Simulation summary

diamond cubic Si [Fd-3m], Re on Si's site, charge 0, spin 1/2, about D2d symmetry, nucleus: Si with 4 Si at 2.35 to 2.37 Å, 3.86 Å from the atom with the most spin, mean of 4 alike | r²SCAN on HSE06 geometries (remark: a mean over unlike nuclei or directions; the isotropic part lacks core polarization) | Si-29 contact hyperfine constant -7.56 MHz | b(²⁹Si) (A∥ = a + 2b) -1.37 MHz